DFT results

clean Si(100)-p(2×2) buckled-dimer surface after addition of 6.8 HBr per nm², recoil ejection of Br from the surface, outermost Br atom with 1 Br-Si bond to the surface, recoil along the outward surface normal, 1.18 nm² cell, 0 K / r2SCAN molecular dynamics (remark: not checked against measurements) / estimated outward kinetic energy E$_k$ retained by Br$_2$(SiH) after ejection by a recoil of 4.226 eV 0.09 eV / estimated outward kinetic energy E$_k$ retained by Br$_2$(SiH) after ejection by a recoil of 4.458 eV 0.10 eV / estimated outward kinetic energy E$_k$ retained by Br$_2$(SiH) after ejection by a recoil of 5.056 eV 0.57 eV / estimated outward kinetic energy E$_k$ retained by Br$_2$(SiH) after ejection by a recoil of 5.694 eV 0.97 eV